DFT results

## Th7Fe3 [P63mc]
r²SCAN results
log moment slope with log volume: 9.39
hydrostatic bulk modulus: 59.4 GPa

## ScHfSb [I4/mmm]
r²SCAN results
interband ε2 (3 eV): 13
interband ε2 (5 eV): 9.8

## ZnCu4Sc [F-43m, No. 216]
r²SCAN results
states at the Fermi level per eV per atom of its element (Sc 3d): 0.78
states at the Fermi level per eV per atom of its element (Cu 3d): 0.11
states at the Fermi level per eV per atom of its element (Zn 3d): 0.005

## C16H24MnN6O10S4 [P-1, No. 2]
r2SCAN+rVV10 results
distance to the next valence band of its spin: 0.26 eV
distance to the valence top of the other spin: 0.88 eV

## YSc2Ga4 [Immm]
r²SCAN results
field gradient Vzz (Y): -2.69 ×10²¹ V/m²
field gradient's asymmetry (Y): 0.50
field gradient Vzz (Sc): -1.00 ×10²¹ V/m²
field gradient's asymmetry (Sc): 0.16
quadrupole coupling size (Sc): 5.30 MHz
highest NQR line (Sc): 1.13 MHz

## C6H15NO8 [P21, No. 4]
r2SCAN+rVV10 results
electrons per atom (filled shells, N 2p): 3.9
band centre from the valence band top (filled shells, N 2p): -6.78 eV

## Fe3O4F2 [C2/m, No. 12]
r2SCAN+U results
mean Bader charge (Fe): 2.00 e
mean Bader charge (O): -1.11 e
mean Bader charge (F): -0.78 e

## BiRhSb [P21/c, No. 14]
r²SCAN results
plasma frequency: 1.40 eV
rms Fermi velocity: 4.32 ×10⁵ m/s
resistivity times mean free path: 114 ×10⁻¹⁶ Ω m²
lowest plasma frequency: 0.95 eV
highest plasma frequency: 1.58 eV
resistivity times mean free path along best axis: 91.4 ×10⁻¹⁶ Ω m²